amorphous SiO2 with 4.1 OH per nm², reaction O-H* + Hf(MeCp)2Me(OMe) → O-Hf(MeCp)2(OMe)* + CH4 (Hf(MeCp)2Me(OMe) = methoxo(methyl)bis(methylcyclopentadienyl)hafnium) at a full inhibitor layer of bis(dimethylamino)dimethylsilane (bound by SiMe2(NMe2)2 + H* → SiC4H12N* + C2H7N; 2.1 per nm²), less one molecule per cell,, 1.45 nm² cell by r²SCAN+rVV10 (remark: one patch of a glass that a learned potential made; the reference layer relaxed to a lower form; the slab has a lower form) -> reacting H-C distance at the transition state 1.50 Å, reacting Hf-O distance at the transition state 2.36 Å, reacting O-H distance at the transition state 1.11 Å, reacting Hf-C distance at the transition state 2.49 Å